- LaY5Ir2O14 (C2/m): HSE06 hybrid DFT (remark: doubtful: it includes the strain energy of another functional's geometry) ΔH_mix relative to La3IrO7 (Cmcm) and Y3IrO7 (Cmcm) -15.79 meV atom⁻¹
- orthorhombic La2YIrO7 (Ama2, #40): GGA-PBEsol (remark: doubtful: the cell and its end members may not have kept one structure) ΔH_mix relative to La3IrO7 (Cmcm) and Y3IrO7 (Cmcm) -9.503 meV atom⁻¹